LaLiP2 (P2_1/m, monoclinic) by DFT (r2SCAN) -> cell volume per atom 20.3 A^3/atom
CrF7Ge (Imma, orthorhombic) by r2SCAN+U+rVV10 -> theoretical density 3.76 g/cm3, energy relative to the most stable decomposition products 0 meV per atom
InRhO4H2 (R-3m) by DFT (r2SCAN) -> heat of formation -1.23 eV per atom
CeNaO6Ti2 (Pmc2_1, orthorhombic) by DFT (PBE) -> net magnetization 0.00 μB/atom
InSe6Si2Tl (P1, triclinic), gap: HSE06 by the Bethe-Salpeter equation (on r2SCAN's bands, from HSE06's gap) -> energy of the lowest optically active exciton (with Eg from HSE06) 2.95 eV
Tl3Bi2O4Br3 (P4/mmm) by r2SCANh -> cell volume per atom 21.9 A^3/atom
MnRu4Sb2Ti (P4/mmm, tetragonal) by r2SCAN+rVV10 -> maximum atomic magnetic moment μ_max 3.96 μB, Js 0.48 T, absolute spin polarisation at the Fermi level 99 %, energy of the lowest non-ferromagnetic order relative to the ferromagnetic state 33.2 meV per magnetic atom
Ni4ScSn (F-43m, cubic) by DFT (PBE) -> theoretical density 8.01 g/cm3, energy relative to the most stable decomposition products -19 meV per atom, cohesive energy 4.80 eV per atom, density of states at the Fermi energy 0.83 per eV per atom
ordered MnTe0.75Se0.25 (I-42m, tetragonal) by DFT (r2SCAN) -> heat of formation -0.67 eV per atom
Cl6ReTl (F-43m, cubic) by DFT (r2SCAN) -> bulk modulus K 14 GPa
Be4HgTe5 (I-4, tetragonal) by hybrid DFT (HSE06) -> theoretical direct band gap 2.98 eV, theoretical density 5.95 g/cm3, energy relative to the most stable decomposition products 26 meV per atom
LaYO2I2 (Pmma) by HSE06+D3 -> theoretical band-gap energy 4.53 eV
InSrZn (P-6m2, hexagonal) by DFT (r2SCAN) -> heat of formation -0.43 eV per atom
GdCl3 (P63/mmc) by DFT (r2SCAN) -> theoretical band-gap energy 2.26 eV
CdLu2O6Ti (R3, rhombohedral) by DFT (r2SCAN) -> cell volume per atom 12.6 A^3/atom
BaSrGdNbO6 (F-43m) by DFT (r2SCAN) -> theoretical density 6.25 g/cm3, energy relative to the most stable decomposition products 48 meV per atom, cohesive energy 6.43 eV per atom
F6KTa (R-3, rhombohedral) by PBE0 -> cell volume per atom 16.7 A^3/atom
As2Rh (P2_1/c, monoclinic) by DFT (PBE) -> net magnetization 0.00 μB/atom
BiO4V (P2_1/m, monoclinic) by DFT (r2SCAN) -> net magnetization 0.00 μB/atom
Br2Mn (P-31m, trigonal) by r2SCAN+U+rVV10 -> theoretical density 4.60 g/cm3, energy relative to the most stable decomposition products 49 meV per atom; vs experiment: Br2Mn (CdI2 type, P-3m1): density 4.385 g/cm³ (298 K, pycnometry in toluene)
WC-type CrC (P-6m2), no spin by DFT (PBE) -> cell volume per atom 8.3 A^3/atom
AlHTe (Pmn2_1, orthorhombic) by hybrid DFT (HSE06) (remark: without LO-TO splitting) -> maximum zone-center phonon frequency (no LO-TO splitting) 1927 cm^-1
AsLu2S2Tl (P-3m1, trigonal) by rev-vdW-DF2 -> theoretical density 7.93 g/cm3, energy relative to the most stable decomposition products 7 meV per atom
AlLa2Mn (Fm-3m, cubic) by DFT (r2SCAN) -> heat of formation -0.13 eV per atom